DFT results

[r²SCAN] Sr2LaNbO6 (space group R-3), on the lattice of Ba2LaNbO6: lowest Γ-point phonon frequency excluding acoustic modes (imaginary reported as negative) = 62.29 cm-1, orientationally averaged electronic relative permittivity εr,∞ = 4.240, directionally averaged long-wavelength refractive index = 2.059, optical birefringence (extraordinary minus ordinary) = 0.004